Within hybrid DFT (HSE06), a carbon interstitial defect (Cᵢ) in O₆₆.₆₇Ti₃₃.₃₃ glass (mean over sites) (remark: this method failed its lab check; a learned potential made the glass; only 1 of 6 sites gave a value) is found to have an effective correlation energy U (charge +1) of -0.31 eV and an effective correlation energy U (charge -1) of 0.15 eV.

Substitutional chlorine on the nitrogen site (Cl_N) in N₁₈.₁₈O₄₅.₄₅Si₃₆.₃₆ glass (mean over sites) was studied in hybrid DFT (HSE06) (remark: this method failed its lab check in oxides; a learned potential made the glass; HSE06 spreads holes too much in silica; only 1 of 6 sites gave a value), where its effective correlation energy U (charge +1) equals -0.37 eV and its effective correlation energy U (charge 0) equals 2.86 eV.

Within hybrid DFT (HSE06), Cr on Al's site in amorphous HfAl2O5 (mean over sites) (remark: this method failed its lab check; a learned potential made the glass) is found to have an effective correlation energy U (charge +2) of 0.42 eV.

A cobalt interstitial defect (Coᵢ) in O₆₀Sn₂₀Zn₂₀ glass (mean over sites) was studied in hybrid DFT (HSE06) (remark: this method failed its lab check; a learned potential made the glass; only 3 of 6 sites gave a value), where its effective correlation energy U (charge +2) equals 2.31 eV.

Within hybrid DFT (HSE06), Cu replacing In (Cu_In) in a-O0.5714In0.1429Ga0.1429Zn0.1429 (mean over sites) (remark: this method failed its lab check; a learned potential made the glass) is found to have an effective correlation energy U (charge -1) of 2.48 eV.

Within hybrid DFT (HSE06), Cu on Al's site in amorphous AlN (mean over sites) (remark: this method failed its lab check in oxides; a learned potential made the glass; only 2 of 6 sites gave a value) is found to have an effective correlation energy U (charge -1) of 1.62 eV.